First-principles data

Formula & Space group & Method & Result \\
\hline
trigonal GaSiIO$_6$ & P312, No. 149 & DFT-r2SCAN & crystal density 5.911 g cm⁻³; mean NN distance 1.878 Å; cell length a 4.980 Å; c 4.194 Å; mean bond length between the Si site and its 6 nearest neighbours 1.828 Å \\
tetragonal V$_3$Al & P4/mmm, No. 123 & DFT-r2SCAN & V/N 13.7 A^3/atom \\